Simulation summary

substitutional N at the O site in amorphous InGaZnO4 quenched at 270 K/ps, charge 0, with N bonded to Ga at 1.92 Å, Zn at 2.01 Å, Zn at 2.02 Å, In at 2.25 Å | r2SCAN meta-GGA (remark: a learned potential made the glass) | Bader charge of that N -1.20 e